DFT results

According to DFT-PBEsol, Mo substituting for Ta in TaO2F (Ima2) (1 in 8) has a lattice constant a of 5.609 Å, a lattice constant b of 5.623 Å, a lattice constant c of 7.659 Å, a mean distance from the doped site to its 6 nearest neighbours of 1.952 Å and a change in volume per atom of -0.627 %.
According to DFT-r2SCAN, Ni substituting for Fe in FeAuZn (P4/nmm) (1 in 8) has a lattice constant a of 3.031 Å, a lattice constant c of 9.338 Å, a mean distance from the doped site to its 9 nearest neighbours of 2.516 Å and a change in volume per atom of -0.845 %.